First-principles data

| compound | case | theory | remark | result |
|---|---|---|---|---|
| amorphous InGaZnO4 of low density (5.53 g/cm³) | Ga atom (bonded to 4 O; 3.64 Å from the defect) at an O vacancy (charge +2; the missing O was bonded to 2 In and 1 Ga; nearest metals In at 2.2 Å, Ga at 2.3 Å, In at 2.4 Å, In at 3.3 Å and Ga at 3.6 Å) | r2SCAN meta-GGA | not checked against measurements; a learned potential made the glass; without the cell's charged background, about 0.2 eV higher per unit of positive charge; with the core hole its sign may differ | initial-state Ga 1s binding-energy shift (relative to its element's mean in the defect-free film) 0.20 eV; initial-state Ga 1s binding-energy shift (relative to the same atom without the defect) 0.02 eV |
| amorphous In-Ga-O with In:Ga = 1:5 | Ga atom (bonded to 5 O; 3.71 Å from the defect) at an O vacancy holding two H (charge 0; as two H on metals; the missing O was bonded to 3 Ga; nearest metals Ga at 2.0 Å, Ga at 2.0 Å, Ga at 2.5 Å, Ga at 3.2 Å and Ga at 3.6 Å) | r2SCAN meta-GGA | not checked against measurements; a learned potential made the glass; with the core hole its sign may differ | initial-state Ga 1s binding-energy shift (relative to its element's mean in the defect-free film) -0.16 eV; initial-state Ga 1s binding-energy shift (relative to the same atom without the defect) -0.02 eV |
| amorphous phase of In-Ga-Zn-O with 1:3:2 cation stoichiometry | Ga atom (with a share of the trapped electrons; neighbours O at 1.89, 1.92 and 1.94 Å; nearest metal Zn at 2.38 Å; 3.25 Å from the defect) at interstitial H (charge -1; as a hydroxyl; nearest metals Zn at 2.4 Å, Zn at 2.5 Å, Ga at 2.5 Å, Zn at 2.8 Å and In at 3.1 Å) | r2SCAN meta-GGA | not checked against measurements; a learned potential made the glass; metals trap two of the electrons, and in HSE06 such forms are almost never as stable as charge +1; includes a lasting rearrangement of the glass; without the cell's charged background, about 0.2 eV higher per unit of positive charge; with the core hole its sign may differ | initial-state Ga 1s binding-energy shift (relative to its element's mean in the defect-free film) -0.34 eV; initial-state Ga 1s binding-energy shift (relative to the same atom without the defect) -0.47 eV |
| amorphous Ga2O3 | Ga atom (neighbours O at 1.90, 1.90, 1.92 and 1.98 Å; H at 1.67 Å; nearest metal Ga at 2.74 Å; 1.67 Å from the defect) at an O vacancy holding two H (charge 0; as two H on metals; the missing O was bonded to 4 Ga; nearest metals Ga at 1.8 Å, Ga at 2.1 Å, Ga at 2.2 Å, Ga at 2.3 Å and Ga at 3.2 Å) | r2SCAN meta-GGA | not checked against measurements; a learned potential made the glass; with the core hole its sign may differ | initial-state Ga 1s binding-energy shift (relative to its element's mean in the defect-free film) -0.01 eV; initial-state Ga 1s binding-energy shift (relative to the same atom without the defect) -0.47 eV |
| amorphous phase of In-Ga-Zn-O with 1:1:4 cation stoichiometry | Ga atom (bonded to 4 O; to 5 O without the defect; 2.01 Å from the defect) at an O vacancy (charge 0; the missing O was bonded to 1 In, 1 Ga and 1 Zn; nearest metals In at 1.9 Å, Zn at 2.0 Å, Ga at 2.0 Å, Zn at 3.2 Å and Zn at 3.3 Å) | r2SCAN meta-GGA | not checked against measurements; a learned potential made the glass; it may ionize in a larger cell; with the core hole its sign may differ | initial-state Ga 1s binding-energy shift (relative to its element's mean in the defect-free film) 0.44 eV; initial-state Ga 1s binding-energy shift (relative to the same atom without the defect) 0.47 eV |
| amorphous phase of In-Ga-Zn-O with 2:1:1 cation stoichiometry | Ga atom (bonded to 4 O; 2.90 Å from the defect) at interstitial H (charge -1; as a hydroxyl; nearest metals Zn at 2.4 Å, Ga at 2.9 Å, In at 2.9 Å, In at 2.9 Å and In at 3.0 Å) | r2SCAN meta-GGA | not checked against measurements; a learned potential made the glass; it may ionize in a larger cell; metals trap two of the electrons, and in HSE06 such forms are almost never as stable as charge +1; without the cell's charged background, about 0.2 eV higher per unit of positive charge; with the core hole its sign may differ | initial-state Ga 1s binding-energy shift (relative to its element's mean in the defect-free film) -0.20 eV; initial-state Ga 1s binding-energy shift (relative to the same atom without the defect) -0.06 eV |
| amorphous In-Ga oxide (In:Ga = 1:1) | Ga atom (bonded to 5 O; 3.48 Å from the defect) at an O vacancy holding one H (charge +1; as H on metal; the missing O was bonded to 2 In and 2 Ga; nearest metals In at 2.2 Å, Ga at 2.4 Å, Ga at 2.4 Å, In at 2.8 Å and Ga at 3.4 Å) | r2SCAN meta-GGA | not checked against measurements; a learned potential made the glass; without the cell's charged background, about 0.2 eV higher per unit of positive charge; with the core hole its sign may differ | initial-state Ga 1s binding-energy shift (relative to its element's mean in the defect-free film) -0.11 eV; initial-state Ga 1s binding-energy shift (relative to the same atom without the defect) -0.12 eV |
| amorphous In-Ga-Zn oxide (In:Ga:Zn = 3:1:2) | Ga atom (bonded to 4 O; 3.26 Å from the defect) at interstitial H (charge -1; as H on metal; nearest metals Zn at 1.8 Å, In at 1.9 Å, In at 2.8 Å, Zn at 3.1 Å and Ga at 3.3 Å) | r2SCAN meta-GGA | not checked against measurements; a learned potential made the glass; usually not the lowest form at this charge; without the cell's charged background, about 0.2 eV higher per unit of positive charge; with the core hole its sign may differ | initial-state Ga 1s binding-energy shift (relative to its element's mean in the defect-free film) -0.25 eV; initial-state Ga 1s binding-energy shift (relative to the same atom without the defect) 0.02 eV |
| amorphous In-Ga oxide (In:Ga = 3:1) | Ga atom (bonded to 4 O; 3.02 Å from the defect) at interstitial H (charge -1; as H on metal; nearest metals In at 1.9 Å, In at 2.0 Å, Ga at 3.0 Å, In at 3.1 Å and In at 3.4 Å) | r2SCAN meta-GGA | not checked against measurements; a learned potential made the glass; usually not the lowest form at this charge; includes a lasting rearrangement of the glass; without the cell's charged background, about 0.2 eV higher per unit of positive charge; with the core hole its sign may differ | initial-state Ga 1s binding-energy shift (relative to its element's mean in the defect-free film) 0.38 eV; initial-state Ga 1s binding-energy shift (relative to the same atom without the defect) -0.01 eV |
| amorphous In-Ga oxide (In:Ga = 1:2) | Ga atom (bonded to 5 O; 3.85 Å from the defect) at an O vacancy holding one H (charge +1; as H on metal; the missing O was bonded to 1 In and 2 Ga; nearest metals Ga at 1.9 Å, Ga at 2.0 Å, In at 2.3 Å, In at 3.3 Å and Ga at 3.5 Å) | r2SCAN meta-GGA | not checked against measurements; a learned potential made the glass; without the cell's charged background, about 0.2 eV higher per unit of positive charge; with the core hole its sign may differ | initial-state Ga 1s binding-energy shift (relative to its element's mean in the defect-free film) 0.01 eV; initial-state Ga 1s binding-energy shift (relative to the same atom without the defect) 0.00 eV |
| amorphous phase of In-Ga-Zn-O with 1:1:2 cation stoichiometry | Ga atom (neighbours O at 1.83, 1.91, 1.99, 2.03 and 2.20 Å; nearest metal Zn at 2.98 Å; 2.49 Å from the defect) at an O vacancy (charge +2; the missing O was bonded to 1 In, 1 Ga and 2 Zn; nearest metals Zn at 1.7 Å, In at 2.3 Å, Ga at 2.5 Å, Zn at 3.1 Å and Zn at 3.3 Å) | r2SCAN meta-GGA | not checked against measurements; a learned potential made the glass; includes a lasting rearrangement of the glass; without the cell's charged background, about 0.2 eV higher per unit of positive charge; with the core hole its sign may differ | initial-state Ga 1s binding-energy shift (relative to its element's mean in the defect-free film) 0.40 eV; initial-state Ga 1s binding-energy shift (relative to the same atom without the defect) 0.76 eV |
| amorphous phase of In-Ga-Zn-O with 3:1:1 cation stoichiometry | Ga atom (bonded to 4 O; 3.86 Å from the defect) at an O vacancy (charge +2; the missing O was bonded to 4 In; nearest metals In at 2.4 Å, Ga at 2.4 Å, In at 2.6 Å, In at 2.7 Å and In at 2.7 Å) | r2SCAN meta-GGA | not checked against measurements; a learned potential made the glass; the structure isn't a minimum in HSE06; without the cell's charged background, about 0.2 eV higher per unit of positive charge; with the core hole its sign may differ | initial-state Ga 1s binding-energy shift (relative to its element's mean in the defect-free film) -0.24 eV; initial-state Ga 1s binding-energy shift (relative to the same atom without the defect) 0.01 eV |
| amorphous phase of In-Ga-Zn-O with 5:1:6 cation stoichiometry | Ga atom (neighbours O at 1.89, 1.92, 1.92, 1.98 and 1.99 Å; nearest metal Ga at 3.03 Å), undefected host, quenched structure no. 3 | r2SCAN meta-GGA | not checked against measurements; a learned potential made the glass | initial-state Ga 1s binding-energy shift (relative to its element's mean in the defect-free film) 0.05 eV |
| amorphous phase of In-Ga-Zn-O with 1:3:6 cation stoichiometry | Ga atom (neighbours O at 1.84, 1.84, 1.86 and 1.90 Å; nearest metal Ga at 3.05 Å), undefected host, quenched structure no. 3 | r2SCAN meta-GGA | not checked against measurements; a learned potential made the glass | initial-state Ga 1s binding-energy shift (relative to its element's mean in the defect-free film) -0.14 eV |
| amorphous Ga-Zn-O with Ga:Zn = 2:1 | Ga atom (bonded to 4 O; 3.14 Å from the defect) at an O vacancy (charge +2; the missing O was bonded to 3 Ga; nearest metals Ga at 2.0 Å, Ga at 2.2 Å, Ga at 2.4 Å, Zn at 3.1 Å and Ga at 3.1 Å) | r2SCAN meta-GGA | not checked against measurements; a learned potential made the glass; without the cell's charged background, about 0.2 eV higher per unit of positive charge; with the core hole its sign may differ | initial-state Ga 1s binding-energy shift (relative to its element's mean in the defect-free film) 0.41 eV; initial-state Ga 1s binding-energy shift (relative to the same atom without the defect) 0.66 eV |
| amorphous Ga-Zn-O with Ga:Zn = 1:1 | Ga atom (bonded to 5 O; 3.27 Å from the defect) at an O vacancy (charge 0; the missing O was bonded to 3 Ga; nearest metals Ga at 1.5 Å, Ga at 1.7 Å, Ga at 2.7 Å, Zn at 3.1 Å and Zn at 3.2 Å) | r2SCAN meta-GGA | not checked against measurements; a learned potential made the glass; with the core hole its sign may differ | initial-state Ga 1s binding-energy shift (relative to its element's mean in the defect-free film) -0.14 eV; initial-state Ga 1s binding-energy shift (relative to the same atom without the defect) -0.23 eV |
| amorphous Ga-Zn-O with Ga:Zn = 5:1 | Ga atom (bonded to 4 O; 3.75 Å from the defect) at an O vacancy (charge 0; the missing O was bonded to 3 Ga; nearest metals Ga at 1.5 Å, Ga at 1.6 Å, Ga at 2.2 Å, Ga at 3.4 Å and Ga at 3.7 Å) | r2SCAN meta-GGA | not checked against measurements; a learned potential made the glass; with the core hole its sign may differ | initial-state Ga 1s binding-energy shift (relative to its element's mean in the defect-free film) 0.23 eV; initial-state Ga 1s binding-energy shift (relative to the same atom without the defect) -0.05 eV |
| amorphous In-Ga-Zn oxide (In:Ga:Zn = 1:2:1) | Ga atom (bonded to 4 O; 3.91 Å from the defect) at interstitial H (charge +1; as a hydroxyl; nearest metals Ga at 2.5 Å, In at 2.7 Å, Zn at 2.7 Å, In at 2.9 Å and Ga at 2.9 Å) | r2SCAN meta-GGA | not checked against measurements; a learned potential made the glass; without the cell's charged background, about 0.2 eV higher per unit of positive charge; with the core hole its sign may differ | initial-state Ga 1s binding-energy shift (relative to its element's mean in the defect-free film) 0.24 eV; initial-state Ga 1s binding-energy shift (relative to the same atom without the defect) -0.06 eV |